First-principles data

1. trigonal In<sub>2</sub>Al<sub>2</sub>SbAs<sub>3</sub> (P3m1, trigonal): DFT-PBEsol (remark: doubtful: the gap is so narrow that the bands may be crossed or inverted) computed energy band gap 0.13 eV
2. SrGeH6 (R-3m): SOGGA bulk modulus B<sub>0</sub> 44 GPa
3. tetragonal Ag<sub>2</sub>AlTlS<sub>4</sub> (I-4, tetragonal): PET-OMat-S (machine-learned potential) bulk modulus B<sub>0</sub> 54 GPa
4. tetragonal Co<sub>4</sub>Al<sub>3</sub>Si (P4/mmm, tetragonal), at p = 2.5 GPa: DFT-r2SCAN volume per atom 11.0 A^3/atom